Computed values

Crystal	Space group	Case	Theory	Remark	Result
first activated complex in the rupture of the Y-O bond of the Y2O3 model cluster Y(OH)F(H2O)-OY(OH)2(H2O) by the F⁻ anion in aqueous medium	-	3 further explicit waters, etchant at 1 mol/L, a path on which the metal first binds the new group; at this point: Y-F forms	B3LYP-D4/C-PCM	-	length of the forming Y–F bond 2.907 Å
clean C54-TiSi2(001)	-	C atom (in C3H9Si; bonded to 3 H and Si, and to Ti of the surface) of reacted SiMe3F (split into C3H9Si (on Si and Ti) and F (on Ti)), 0.64 nm⁻² coverage	PBEsol ΔSCF on r2SCAN+rVV10 geometries	its lab check passed, but had no case like this; the thin slab distorts; the surface is metastable, as it has a lower form; other products may be lower	C 1s binding energy (referenced to the Fermi level, calibrated to one measured line) 284.57 eV
first intermediate in the aqueous cleavage of the Si-Si bond of SiHF-Si on an edge of a ten-atom cage cut from silicon and capped with H, as on a (100) face (a cluster model of silicon) by water (helped by NH3)	-	3 further explicit waters, etchant at 1 mol/L, associative path; at this point: adduct	ωB97M-V/SMD//B3LYP-D4	-	Wiberg bond index of the Si–Si bond to the leaving group 0.75; IAO partial charge of the central Si 0.97 e; IAO charge on the leaving Si -0.11 e; Wiberg bond index of the newly formed Si–O bond 0.69
TaN (tantalum nitride)	P-6m2, hexagonal	migration of the Ar interstitial, Ar sitting on an N site, N displaced, slowest direction, in-plane (001)	r2SCAN+rVV10 + harmonic transition-state theory on rescaled r2SCAN geometries and vibrations	not checked against measurements; the small cell strains the interstitial, raising its energy; a lower, broken-up form of the interstitial isn't counted; the small cell strains the saddle, raising its energy; a lower path may have been missed; most of the impurity would be trapped at vacancies, so a measured diffusivity would be lower; reaching this path from the most stable site may cost more	log10 of the diffusion coefficient in m²/s at 100 °C -50.5; log10 of the diffusion coefficient in m²/s at 400 °C -31.0; log10 of the diffusion coefficient in m²/s at 800 °C -22.0; activation energy for diffusion from the Arrhenius slope at 400 °C 3.23 eV; common logarithm of the diffusion frequency factor D₀ in m²/s at 400 °C -6.8
HfO2	Pca21	N on O's site next to N on O's site, charge -1, spin 1/2, on the O site with 3 Hf at a mean 2.10 Å and the O site with 4 Hf at a mean 2.18 Å, about C1 symmetry, nucleus: O with 3 Hf at 2.02 to 2.16 Å, 2.71 Å from the atom with the most spin	HSE06 hybrid DFT	this charge is never the stable one; the electron may be partly the host's own	¹⁷O HFC principal value Aii (lowest in magnitude) -3.95 MHz; intermediate-magnitude principal value of the ¹⁷O hyperfine tensor -4.01 MHz; ¹⁷O principal hyperfine coupling constant (largest in magnitude) -19.7 MHz; core-polarization contribution to the ¹⁷O isotropic hyperfine coupling constant 4.10 MHz
diamond cubic Si	Fd-3m	N on Si's site next to Pt on Si's site, net spin 0 μB at charge +1 and 1 μB at charge 0	HSE06 hybrid DFT	one charge is never the lowest (negative U); such energies were too low in their lab check	vertical emission energy for radiative electron capture at charge state +1 0.48 eV; optical ionization energy (vertical) for electron detrapping from charge 0 0.72 eV; Eem for hole capture at q = 0 (vertical, if radiative) 0.42 eV; optical ionization energy (vertical) for hole detrapping from charge +1 0.66 eV
In vacancy near the Al2O3/cation-terminated In0.5Ga0.5As(001) interface	-	9.3 Å into the In0.5Ga0.5As from interface 2, the lower cation-terminated (001) face of In0.5Ga0.5As against Al2O3, at a site bonded to 4 As	TASK	one site in one model; the defect moves or rebonds away from this site; not converged with the cell's size; the same calculation in HSE06 missed its lab check	spacing of the (q/q−1) and (q+1/q) charge transition levels, U_eff = ε(q/q−1) − ε(q+1/q), at q = +1 1.04 eV; spacing of the (q/q−1) and (q+1/q) charge transition levels, U_eff = ε(q/q−1) − ε(q+1/q), at q = 0 -0.83 eV; spacing of the (q/q−1) and (q+1/q) charge transition levels, U_eff = ε(q/q−1) − ε(q+1/q), at q = -1 0.54 eV
BAs (boron arsenide)	F-43m, cubic	Cd on B's site at the As core of the 30° Shockley partial, Burgers vector 1/6⟨112⟩, line along ⟨110⟩, glide plane (111), core structure: glide set, with its core atoms paired along the line, one defect per 13.5 Å of line	r2SCAN meta-GGA	this method missed its lab check in Si	binding energy to the dislocation in charge state 0 (positive = attractive) 1.65 eV